Relaxed structures from a DFT study of interstitial H near the interface of SiO2 on the polar faces of 4H-SiC (model 3)

They can include metastable forms and reference structures, such as a clean host or a free molecule. Learned potentials proposed many of the starting structures, and made any amorphous part.

A periodic cell (C91H9O62Si119, charge -1), relaxed in r2SCAN:
281
Lattice="11.0972 0 0 -0.4268 11.089 0 -0.2774 0.1456 26.3739" pbc="T T T"
C 4.121 4.499 0.594
C 3.27 7.488 0.576
C 0.035 0.056 0.733
C 8.029 0.791 0.661
C 5.027 1.528 0.684
C 1.957 2.187 0.736
C 10.126 3.014 0.714
C 7.132 3.766 0.665
C 1.151 5.224 0.729
C 6.31 6.711 0.743
C 5.507 9.648 0.662
C 9.295 5.969 0.778
C 0.33 8.176 0.776
C 8.507 8.987 0.807
C 2.413 10.413 0.827
Si 3.714 2.753 1.226
Si 9.77 1.266 1.269
Si 6.734 2.029 1.303
Si 0.723 3.5 1.323
Si 8.847 4.245 1.313
Si 5.848 4.984 1.297
Si 2.862 5.742 1.258
Si 8.026 7.206 1.333
Si 5.011 7.943 1.29
Si 4.186 10.888 1.273
Si -0.107 6.459 1.358
Si 2.025 8.661 1.365
Si 10.227 9.449 1.396
Si 7.172 10.186 1.363
Si 1.623 0.548 1.609
C 9.728 1.277 3.189
C 6.725 2.023 3.188
C 3.721 2.761 3.15
C 0.745 3.499 3.21
C 8.852 4.237 3.201
C 5.858 4.981 3.181
C 2.883 5.731 3.164
C -0.101 6.461 3.236
C 8.012 7.218 3.214
C 5.008 7.942 3.18
C 2.037 8.668 3.247
C 7.163 10.164 3.231
C 4.168 10.89 3.183
C 10.174 9.428 3.266
C 1.612 0.547 3.395
Si 6.3 0.299 3.844
Si 8.438 2.51 3.832
Si 5.435 3.257 3.814
Si 2.455 4 3.818
Si 10.564 4.734 3.85
Si 7.576 5.476 3.831
Si 4.583 6.218 3.823
Si 6.72 8.432 3.845
Si 3.342 1.048 3.878
Si 0.31 1.797 3.902
Si 1.608 6.946 3.865
Si 9.722 7.7 3.87
Si 3.743 9.169 3.851
Si 0.762 9.889 3.936
Si 8.879 10.653 3.871
C 6.302 0.294 5.733
C 8.436 2.51 5.727
C 5.442 3.256 5.711
C 2.46 3.996 5.714
C 10.57 4.734 5.734
C 7.578 5.475 5.724
C 4.59 6.218 5.711
C 6.716 8.427 5.735
C 3.744 9.175 5.736
C 3.329 1.044 5.762
C 0.32 1.793 5.779
C 1.609 6.952 5.752
C 9.713 7.7 5.751
C 0.755 9.907 5.799
C 8.871 10.645 5.76
Si 6.724 2.021 6.348
Si 5.866 4.986 6.346
Si 1.607 0.555 6.404
Si 9.715 1.283 6.385
Si 3.739 2.773 6.366
Si 0.759 3.522 6.397
Si 8.866 4.242 6.354
Si 2.893 5.715 6.361
Si -0.11 6.461 6.371
Si 8.005 7.203 6.367
Si 5.005 7.934 6.384
Si 2.043 8.683 6.394
Si 10.148 9.409 6.427
Si 7.158 10.146 6.372
Si 4.172 10.891 6.381
C 6.723 2.017 8.229
C 3.738 2.764 8.247
C 8.868 4.239 8.235
C 5.871 4.981 8.232
C 2.917 5.69 8.22
C -0.149 6.458 8.224
C 7.999 7.203 8.249
C 2.05 8.736 8.245
C 1.604 0.568 8.296
C 9.721 1.279 8.259
C 0.769 3.544 8.281
C 4.98 7.924 8.267
C 10.167 9.398 8.312
C 7.157 10.135 8.258
C 4.171 10.895 8.261
Si 7.159 3.75 8.832
Si 8.012 0.778 8.859
Si 5.007 1.533 8.868
Si 2.031 2.301 8.913
Si 10.163 3.011 8.871
Si 4.158 4.483 8.873
Si 1.201 5.345 8.937
Si 9.286 5.976 8.866
Si 6.288 6.721 8.864
Si 3.196 7.413 8.948
Si 8.46 8.912 8.915
Si 5.437 9.639 8.881
Si 2.46 10.415 8.902
Si 10.566 11.128 8.925
Si 0.413 8.114 8.967
H 1.593 6.967 9.53
C 8.002 0.769 10.736
C 7.162 3.753 10.7
C 6.317 6.714 10.749
C -0.115 0.066 10.845
C 4.995 1.533 10.756
C 2.044 2.285 10.83
C 10.147 2.991 10.757
C 4.146 4.488 10.777
C 1.169 5.221 10.845
C 9.315 5.982 10.762
C 8.453 8.905 10.838
C 5.443 9.65 10.773
C 2.454 10.406 10.808
C 3.317 7.438 10.866
C 0.324 8.221 10.899
Si 6.722 2.021 11.282
Si 8.882 4.248 11.308
Si 5.872 4.986 11.305
Si 1.607 0.556 11.437
Si 9.668 1.293 11.423
Si 0.738 3.508 11.422
Si 8.024 7.158 11.432
Si 5.029 7.92 11.4
Si 7.153 10.137 11.386
Si 4.169 10.888 11.387
Si 3.759 2.78 11.461
Si 2.87 5.702 11.484
Si -0.087 6.479 11.474
Si 2.049 8.696 11.503
Si 10.144 9.441 11.523
C 6.716 2.001 13.096
C 8.906 4.259 13.136
C 5.856 4.99 13.127
C 1.606 0.588 13.329
C 0.708 3.513 13.31
C 5.036 7.887 13.282
C 7.14 10.116 13.269
C 4.189 10.885 13.278
C 9.613 1.304 13.358
C -0.066 6.489 13.402
C 8.028 7.114 13.37
C 2.082 8.726 13.448
C 3.792 2.784 13.454
C 2.868 5.677 13.455
C 10.149 9.467 13.499
Si 6.32 0.337 13.771
Si 3.36 1.026 13.918
Si 0.239 1.793 13.851
Si 8.284 2.658 13.86
Si 5.647 3.303 13.891
Si 10.514 4.76 13.892
Si 7.537 5.27 13.882
Si 4.636 6.144 13.869
Si 6.744 8.358 13.854
Si 1.649 6.997 14.043
Si 9.713 7.687 14.027
Si 3.856 9.164 13.971
Si 8.776 10.668 14.006
Si 2.388 3.915 14.051
Si 0.804 9.995 14.077
C 7.164 3.732 15.112
O 6.43 0.558 15.393
O 3.423 0.851 15.547
O 0.096 1.851 15.469
O 10.217 4.824 15.531
O 4.864 5.947 15.486
H 9.692 7.652 15.512
O 6.714 8.268 15.485
O 4.225 9.148 15.612
O 8.449 10.697 15.647
O 2.05 3.636 15.694
O 1.763 7.189 15.689
O 1.013 10.245 15.73
H 7.171 3.726 16.198
Si 1.015 2.641 16.53
Si 5.551 8.754 16.502
Si 7.096 11.114 16.454
Si 2.403 0.17 16.597
Si 10.52 4.874 17.112
Si 4.719 6.054 17.078
Si 1.866 6.747 17.238
O 6.293 9.963 17.295
O 1.711 1.445 17.355
O 7.885 1.219 17.468
O -0.001 3.417 17.527
O 0.6 5.853 17.536
O 3.187 5.874 17.507
O 5.218 7.539 17.521
O 5.521 4.867 17.809
O 2.736 10.534 17.816
O 9.326 5.487 18.032
O 1.831 7.852 18.422
Si 7.595 1.669 18.967
O 7.042 3.185 19.043
Si 5.726 4.109 19.216
Si 9.634 6.264 19.447
O 10.51 7.648 19.433
Si 2.588 10.53 19.425
O 4.468 3.176 19.634
O 6.522 0.683 19.697
Si 0.914 8.22 19.718
O 8.994 1.596 19.783
O 1.161 9.832 19.836
O 3.836 9.612 19.926
O 8.183 6.667 20.018
O 3.074 0.934 20.071
O 5.971 5.226 20.357
O 10.432 5.171 20.36
O 5.897 7.883 20.512
Si 3.85 2.181 20.766
Si 6.776 6.557 20.794
Si 4.783 8.933 21.045
O 1.363 7.629 21.171
Si 6.278 0.603 21.31
Si 9.053 1.686 21.389
O 5.03 1.552 21.685
O 2.917 3.046 21.755
O 9.411 3.187 21.826
Si 10.357 4.491 21.823
O 5.576 10.162 21.764
O 10.131 0.658 22.001
O 7.606 1.232 21.988
O 3.826 8.111 22.045
O 2.784 5.693 22.088
Si 2.471 7.272 22.299
O 7.108 6.394 22.374
O 0.69 4.13 22.454
Si 2.293 4.249 22.629
O 9.645 5.565 22.775
O 8.737 9.638 23.246
Si 8.257 6 23.432
Si 9.501 11.057 23.443
O 2.015 7.6 23.855
O -0.126 11.017 24.106
O 2.709 4.186 24.207
O 8.67 7.283 24.303
Si 8.055 8.744 24.415
O 9.029 0.837 24.455
O 7.772 4.908 24.488
O 6.448 8.618 24.505
O 5.282 4.139 24.595
O 7.139 2.431 24.652
O 4.074 6.408 24.743
O 3.961 9.113 24.672
O 5.963 11.104 24.652
Si 3.168 7.735 25.049
Si 3.92 4.826 25.107
Si 7.592 0.994 25.187
Si 6.758 3.877 25.192
Si 5.385 9.676 25.186
Si 0.822 0.392 25.557
O 1.364 1.967 25.686
O 8.533 9.447 25.779
O 1.746 10.548 25.773
H 4.759 1.657 25.96
H 9.88 3.18 25.989
H 0.821 5.366 26.003
H 6.051 6.852 26.022
H 9.054 6.128 26.064
H 0.053 8.333 26.052

A periodic cell (C91H9O62Si119, net moment 1 μB), relaxed in r2SCAN:
281
Lattice="11.0972 0 0 -0.4268 11.089 0 -0.2774 0.1456 26.3739" pbc="T T T"
C 4.128 4.489 0.592
C 3.279 7.478 0.577
C 0.043 0.045 0.734
C 8.038 0.782 0.657
C 5.035 1.517 0.683
C 1.964 2.176 0.737
C 10.134 3.004 0.712
C 7.139 3.756 0.662
C 1.159 5.213 0.729
C 6.318 6.702 0.744
C 5.515 9.639 0.662
C 9.304 5.959 0.776
C 0.338 8.165 0.777
C 8.516 8.976 0.806
C 2.42 10.402 0.827
Si 3.721 2.743 1.219
Si 9.777 1.255 1.26
Si 6.742 2.019 1.295
Si 0.73 3.489 1.319
Si 8.854 4.234 1.305
Si 5.855 4.974 1.289
Si 2.87 5.731 1.251
Si 8.036 7.196 1.326
Si 5.018 7.934 1.285
Si 4.194 10.876 1.268
Si -0.099 6.448 1.352
Si 2.034 8.65 1.361
Si 10.235 9.438 1.393
Si 7.18 10.178 1.354
Si 1.63 0.535 1.606
C 3.729 2.749 3.148
C 9.735 1.267 3.187
C 6.732 2.012 3.185
C 0.751 3.488 3.212
C 8.861 4.227 3.2
C 5.866 4.97 3.179
C 2.89 5.719 3.163
C -0.091 6.45 3.237
C 8.025 7.207 3.212
C 5.017 7.932 3.183
C 2.045 8.656 3.249
C 7.172 10.155 3.226
C 4.175 10.878 3.185
C 10.184 9.417 3.272
C 1.619 0.532 3.397
Si 6.306 0.288 3.836
Si 8.444 2.5 3.823
Si 5.442 3.245 3.805
Si 2.463 3.987 3.809
Si 10.571 4.726 3.846
Si 7.583 5.466 3.822
Si 4.591 6.204 3.814
Si 6.733 8.423 3.83
Si 3.749 9.158 3.848
Si 3.35 1.036 3.872
Si 0.316 1.783 3.894
Si 1.617 6.934 3.858
Si 9.733 7.686 3.866
Si 0.775 9.875 3.937
Si 8.886 10.643 3.861
C 6.306 0.283 5.731
C 8.441 2.503 5.724
C 5.448 3.244 5.707
C 2.467 3.98 5.711
C 10.579 4.729 5.742
C 7.586 5.466 5.721
C 4.596 6.203 5.709
C 6.737 8.419 5.722
C 3.749 9.16 5.745
C 3.335 1.03 5.76
C 0.326 1.776 5.775
C 1.621 6.938 5.753
C 9.73 7.685 5.758
C 0.771 9.887 5.814
C 8.877 10.638 5.755
Si 6.729 2.011 6.341
Si 8.87 4.234 6.348
Si 5.874 4.972 6.336
Si 2.896 5.697 6.348
Si 5.034 7.924 6.345
Si 1.616 0.542 6.4
Si 9.717 1.276 6.375
Si 3.747 2.758 6.357
Si 0.763 3.502 6.374
Si -0.087 6.454 6.379
Si 8.019 7.191 6.357
Si 2.053 8.654 6.409
Si 10.15 9.405 6.407
Si 7.164 10.139 6.361
Si 4.177 10.881 6.375
C 6.723 2.008 8.226
C 3.738 2.751 8.241
C 8.877 4.241 8.231
C 5.872 4.972 8.225
C 2.894 5.687 8.228
C 8.03 7.195 8.242
C 5.041 7.918 8.224
C 1.608 0.541 8.295
C 9.716 1.275 8.251
C 0.766 3.503 8.266
C -0.079 6.467 8.271
C 2.058 8.649 8.315
C 10.154 9.412 8.3
C 7.162 10.131 8.251
C 4.164 10.875 8.261
Si 7.163 3.741 8.831
Si 10.986 0.055 8.928
Si 8.009 0.774 8.859
Si 5.007 1.519 8.869
Si 2.042 2.273 8.919
Si 10.149 2.997 8.871
Si 4.164 4.463 8.875
Si 1.191 5.23 8.901
Si 9.311 5.972 8.878
Si 6.33 6.697 8.857
Si 3.355 7.386 8.856
Si 0.339 8.187 8.946
Si 8.448 8.909 8.921
Si 5.448 9.641 8.875
Si 2.458 10.388 8.921
C 7.992 0.768 10.734
C 7.166 3.745 10.696
C 6.359 6.693 10.739
C 3.478 7.249 10.723
C 10.957 0.086 10.836
C 4.993 1.514 10.755
C 2.034 2.308 10.829
C 10.145 2.999 10.753
C 4.165 4.444 10.772
C 1.185 5.249 10.806
C 9.333 5.981 10.766
C 8.435 8.911 10.835
C 5.428 9.634 10.764
C 2.442 10.466 10.811
C 0.278 8.205 10.858
H 2.76 8.005 11.036
Si 6.715 2.017 11.285
Si 8.879 4.249 11.312
Si 5.883 4.973 11.304
Si 9.65 1.304 11.429
Si 0.732 3.529 11.413
Si 8.043 7.157 11.437
Si 5.083 7.892 11.385
Si 7.138 10.139 11.389
Si 4.164 10.879 11.399
Si 1.568 0.594 11.467
Si 3.761 2.756 11.468
Si 2.894 5.64 11.466
Si -0.079 6.479 11.47
Si 10.121 9.468 11.543
Si 1.594 9.136 11.764
C 6.704 2.007 13.097
C 8.897 4.266 13.136
C 5.848 4.996 13.123
C 0.696 3.542 13.296
C 5.016 7.889 13.261
C 7.118 10.123 13.267
C 4.171 10.892 13.281
C 1.587 0.633 13.36
C 9.598 1.315 13.361
C 2.86 5.688 13.425
C -0.07 6.506 13.39
C 8.019 7.119 13.367
C 3.784 2.791 13.456
C 2.052 8.756 13.535
C 10.111 9.478 13.513
Si 6.303 0.345 13.778
Si 6.73 8.363 13.849
Si 3.344 1.041 13.937
Si 0.219 1.828 13.863
Si 8.271 2.667 13.865
Si 5.638 3.311 13.894
Si 10.502 4.779 13.893
Si 7.527 5.277 13.885
Si 4.624 6.147 13.864
Si 2.378 3.929 14.045
Si 1.641 7 14.05
Si 9.698 7.698 14.034
Si 3.848 9.174 13.976
Si 8.747 10.68 14.014
Si 0.753 10.042 14.123
C 7.152 3.741 15.113
O 6.41 0.565 15.396
O 0.063 1.907 15.476
O 10.202 4.853 15.526
O 4.832 5.945 15.479
H 9.695 7.646 15.516
O 6.698 8.259 15.476
O 3.413 0.845 15.559
O 4.222 9.146 15.606
O 8.426 10.709 15.648
O 2.036 3.666 15.681
O 1.78 7.169 15.689
O 0.946 10.306 15.772
H 7.158 3.735 16.198
Si 0.999 2.683 16.536
Si 5.543 8.748 16.504
Si 7.075 11.123 16.464
Si 2.378 0.203 16.624
Si 10.496 4.908 17.113
Si 4.704 6.043 17.079
Si 1.864 6.753 17.25
O 6.282 9.959 17.291
O 1.706 1.498 17.36
O 7.866 1.229 17.468
O -0.015 3.457 17.531
O 0.575 5.891 17.528
O 3.174 5.865 17.519
O 5.207 7.53 17.514
O 5.514 4.857 17.796
O 2.713 10.556 17.829
O 9.302 5.52 18.027
O 1.833 7.864 18.426
Si 7.59 1.677 18.973
O 7.044 3.195 19.046
Si 5.723 4.113 19.215
O 10.508 7.661 19.435
Si 2.583 10.54 19.441
Si 9.623 6.283 19.452
O 4.467 3.18 19.635
O 6.518 0.69 19.701
Si 0.913 8.226 19.725
O 8.995 1.594 19.777
O 3.838 9.622 19.922
O 1.16 9.836 19.853
O 8.179 6.687 20.031
O 3.072 0.942 20.085
O 5.965 5.241 20.343
O 10.424 5.177 20.346
O 5.89 7.893 20.515
Si 3.853 2.189 20.774
Si 6.768 6.568 20.797
Si 4.779 8.945 21.048
O 1.36 7.621 21.172
Si 6.279 0.611 21.316
Si 9.062 1.683 21.384
O 5.036 1.566 21.692
O 2.918 3.052 21.761
O 9.427 3.181 21.818
Si 10.357 4.495 21.81
O 5.573 10.172 21.77
O 10.137 0.651 21.995
O 7.615 1.232 21.989
O 3.818 8.129 22.049
O 2.802 5.699 22.091
Si 2.473 7.275 22.298
O 0.693 4.154 22.445
O 7.093 6.395 22.379
Si 2.295 4.258 22.627
O 9.632 5.563 22.759
O 8.745 9.63 23.245
Si 8.251 5.998 23.425
Si 9.51 11.049 23.435
O 2.019 7.592 23.859
O -0.118 11.008 24.103
O 2.704 4.191 24.209
O 8.674 7.274 24.305
Si 8.065 8.737 24.413
O 9.041 0.826 24.456
O 7.77 4.908 24.489
O 6.458 8.614 24.511
O 5.282 4.121 24.596
O 7.152 2.425 24.65
O 4.088 6.402 24.748
O 3.966 9.108 24.677
O 5.968 11.099 24.654
Si 3.175 7.727 25.044
Si 3.923 4.819 25.1
Si 7.602 0.986 25.178
Si 6.762 3.87 25.184
Si 5.392 9.67 25.181
Si 0.83 0.381 25.552
O 1.37 1.956 25.69
O 8.549 9.435 25.781
O 1.753 10.537 25.776
H 4.765 1.644 25.958
H 9.889 3.171 25.987
H 0.829 5.353 26.003
H 6.059 6.846 26.022
H 9.064 6.118 26.061
H 0.062 8.323 26.053

A periodic cell (C91H9O62Si119, charge +1), relaxed in r2SCAN:
281
Lattice="11.0972 0 0 -0.4268 11.089 0 -0.2774 0.1456 26.3739" pbc="T T T"
C 4.125 4.491 0.594
C 3.274 7.48 0.581
C 0.039 0.047 0.738
C 8.033 0.783 0.66
C 5.03 1.52 0.686
C 1.96 2.178 0.74
C 10.129 3.006 0.716
C 7.136 3.758 0.665
C 1.155 5.215 0.731
C 6.313 6.704 0.747
C 5.509 9.641 0.665
C 9.299 5.961 0.781
C 0.334 8.167 0.78
C 8.51 8.978 0.809
C 2.416 10.405 0.832
Si 3.717 2.746 1.217
Si 2.867 5.734 1.249
Si 9.772 1.257 1.259
Si 6.739 2.022 1.294
Si 0.726 3.492 1.319
Si 8.849 4.236 1.306
Si 5.851 4.975 1.288
Si 8.03 7.198 1.326
Si 5.013 7.936 1.284
Si 4.19 10.879 1.267
Si -0.104 6.45 1.351
Si 2.029 8.652 1.36
Si 10.23 9.441 1.391
Si 7.174 10.18 1.354
Si 1.625 0.538 1.607
C 9.73 1.269 3.191
C 6.728 2.014 3.189
C 3.724 2.753 3.153
C 0.746 3.491 3.217
C 8.856 4.229 3.205
C 5.861 4.973 3.182
C 2.885 5.722 3.167
C -0.096 6.452 3.24
C 8.019 7.209 3.217
C 5.012 7.934 3.187
C 7.167 10.158 3.231
C 4.17 10.881 3.189
C 2.04 8.659 3.252
C 10.178 9.419 3.274
C 1.615 0.536 3.402
Si 6.302 0.291 3.835
Si 8.44 2.502 3.823
Si 5.438 3.248 3.804
Si 2.459 3.99 3.808
Si 10.566 4.729 3.845
Si 7.578 5.468 3.821
Si 4.586 6.207 3.811
Si 6.727 8.426 3.829
Si 3.744 9.162 3.844
Si 3.345 1.04 3.871
Si 0.311 1.786 3.892
Si 1.611 6.936 3.853
Si 9.728 7.689 3.863
Si 0.768 9.879 3.931
Si 8.88 10.646 3.859
C 6.301 0.286 5.737
C 8.437 2.504 5.73
C 5.443 3.247 5.712
C 2.462 3.985 5.718
C 10.573 4.732 5.748
C 7.58 5.468 5.725
C 4.59 6.206 5.715
C 6.73 8.421 5.728
C 3.743 9.164 5.749
C 3.33 1.036 5.766
C 0.321 1.779 5.78
C 1.613 6.941 5.754
C 9.723 7.688 5.761
C 0.764 9.893 5.813
C 8.871 10.64 5.759
Si 6.724 2.014 6.34
Si 8.864 4.235 6.347
Si 5.869 4.974 6.334
Si 2.888 5.702 6.342
Si 5.026 7.927 6.342
Si 1.611 0.546 6.394
Si 9.713 1.278 6.375
Si 3.743 2.764 6.357
Si 0.757 3.505 6.372
Si -0.094 6.457 6.375
Si 8.013 7.192 6.354
Si 2.044 8.66 6.392
Si 10.145 9.407 6.401
Si 7.159 10.141 6.359
Si 4.172 10.885 6.373
C 6.719 2.01 8.231
C 3.734 2.762 8.249
C 8.871 4.241 8.237
C 5.865 4.976 8.231
C 2.882 5.693 8.239
C 8.022 7.196 8.246
C 5.029 7.921 8.236
C 1.603 0.545 8.299
C 9.714 1.273 8.258
C 0.76 3.506 8.271
C -0.088 6.469 8.278
C 2.046 8.655 8.302
C 10.149 9.412 8.303
C 7.158 10.132 8.256
C 4.16 10.881 8.269
Si 7.156 3.743 8.832
Si 3.335 7.391 8.822
Si 10.984 0.053 8.928
Si 8.006 0.776 8.86
Si 5.003 1.529 8.869
Si 2.039 2.278 8.914
Si 10.144 2.997 8.872
Si 4.157 4.477 8.877
Si 1.178 5.23 8.901
Si 9.301 5.971 8.877
Si 6.323 6.698 8.856
Si 0.331 8.187 8.934
Si 8.444 8.908 8.915
Si 5.448 9.648 8.874
Si 2.451 10.395 8.907
H 3.196 8.485 10.648
C 7.994 0.768 10.738
C 7.154 3.748 10.7
C 6.35 6.697 10.743
C 10.971 0.068 10.848
C 4.982 1.535 10.759
C 2.038 2.297 10.83
C 10.142 2.994 10.756
C 4.136 4.512 10.781
C 1.171 5.252 10.811
C 9.32 5.977 10.77
C 3.393 7.398 10.762
C 8.443 8.903 10.838
C 5.434 9.641 10.771
C 2.433 10.408 10.829
C 0.304 8.205 10.876
Si 6.714 2.019 11.291
Si 8.871 4.242 11.316
Si 5.877 4.979 11.314
Si 9.654 1.298 11.435
Si 0.728 3.519 11.418
Si 8.038 7.152 11.447
Si 5.112 7.899 11.407
Si 7.147 10.143 11.396
Si 4.168 10.896 11.408
Si 1.581 0.587 11.454
Si 3.752 2.787 11.476
Si 2.844 5.692 11.493
Si -0.102 6.465 11.481
Si 10.11 9.454 11.532
Si 1.854 8.822 11.627
C 6.705 2.003 13.102
C 8.894 4.259 13.138
C 5.849 4.992 13.13
C 1.591 0.6 13.337
C 0.698 3.53 13.298
C 5.023 7.885 13.269
C 7.128 10.116 13.271
C 4.179 10.892 13.284
C 9.602 1.308 13.364
C 2.856 5.696 13.434
C -0.073 6.492 13.4
C 8.022 7.115 13.375
C 3.781 2.792 13.456
C 2.058 8.736 13.474
C 10.138 9.47 13.498
Si 6.315 0.343 13.788
Si 3.35 1.036 13.934
Si 0.224 1.812 13.86
Si 8.271 2.661 13.873
Si 5.64 3.307 13.904
Si 10.496 4.762 13.904
Si 7.528 5.268 13.897
Si 4.629 6.142 13.878
Si 6.739 8.359 13.865
Si 9.703 7.689 14.039
Si 3.859 9.175 13.976
Si 8.76 10.674 14.018
Si 2.376 3.922 14.053
Si 1.633 6.993 14.066
Si 0.77 10.026 14.117
C 7.154 3.735 15.121
O 6.431 0.56 15.401
O 0.085 1.882 15.471
O 10.182 4.826 15.527
O 4.834 5.94 15.485
H 9.695 7.659 15.521
O 6.691 8.25 15.486
O 3.413 0.847 15.552
O 4.218 9.146 15.601
O 8.439 10.683 15.647
O 2.04 3.655 15.682
O 1.787 7.209 15.688
O 0.992 10.267 15.748
H 7.159 3.728 16.207
Si 1.006 2.667 16.541
Si 5.535 8.745 16.515
Si 7.092 11.111 16.475
Si 2.396 0.186 16.625
Si 10.488 4.893 17.118
Si 4.696 6.037 17.09
Si 1.859 6.757 17.25
O 6.282 9.954 17.293
O 1.707 1.472 17.355
O 7.897 1.212 17.473
O -0.007 3.446 17.528
O 0.565 5.894 17.481
O 3.16 5.852 17.498
O 5.184 7.531 17.517
O 5.509 4.857 17.802
O 2.725 10.537 17.825
O 9.302 5.503 18.034
O 1.832 7.852 18.433
Si 7.602 1.671 18.977
O 7.043 3.186 19.019
Si 5.726 4.101 19.218
O 10.508 7.648 19.428
Si 2.587 10.53 19.445
Si 9.62 6.273 19.461
O 4.469 3.168 19.629
O 6.53 0.682 19.698
Si 0.907 8.22 19.732
O 9.002 1.606 19.785
O 1.158 9.831 19.842
O 3.839 9.612 19.924
O 8.175 6.68 20.032
O 3.07 0.937 20.073
O 5.975 5.222 20.35
O 10.424 5.166 20.349
O 5.88 7.873 20.517
Si 3.852 2.18 20.771
Si 6.767 6.555 20.805
Si 4.779 8.934 21.054
O 1.354 7.621 21.178
Si 6.283 0.601 21.314
Si 9.061 1.687 21.394
O 5.034 1.55 21.684
O 2.921 3.049 21.756
O 9.416 3.186 21.834
Si 10.358 4.493 21.819
O 5.58 10.16 21.766
O 10.136 0.654 22.001
O 7.613 1.229 21.99
O 2.796 5.697 22.092
O 3.811 8.128 22.055
Si 2.467 7.272 22.303
O 0.694 4.142 22.448
O 7.097 6.387 22.385
Si 2.296 4.252 22.626
O 9.643 5.574 22.762
O 8.741 9.631 23.25
Si 8.259 5.996 23.43
Si 9.507 11.049 23.438
O 2.011 7.591 23.864
O -0.121 11.005 24.108
O 2.708 4.186 24.209
O 8.669 7.273 24.315
Si 8.06 8.737 24.416
O 9.039 0.827 24.461
O 7.787 4.9 24.492
O 6.453 8.612 24.517
O 5.287 4.135 24.598
O 7.143 2.423 24.655
O 3.959 9.111 24.681
O 5.964 11.099 24.657
O 4.083 6.406 24.752
Si 3.169 7.73 25.044
Si 3.923 4.822 25.097
Si 7.598 0.986 25.178
Si 6.765 3.873 25.183
Si 5.387 9.671 25.18
Si 0.827 0.384 25.552
O 1.367 1.959 25.695
O 8.543 9.438 25.785
O 1.749 10.54 25.782
H 4.762 1.647 25.961
H 9.882 3.176 25.991
H 0.824 5.353 26.006
H 6.054 6.849 26.026
H 9.057 6.121 26.065
H 0.058 8.325 26.055
